Computed values

TiSi2 [Cmcm, orthorhombic], cleavage fracture on (100) planes, C49 structure, axes a < c < b, cut through an atomic plane whose atoms are split between the two faces, 1 Ti + 1 Si per cell outermost on one face and 1 Ti + 3 Si per cell on the other by r2SCAN -> longitudinal modulus along the plane normal 289 GPa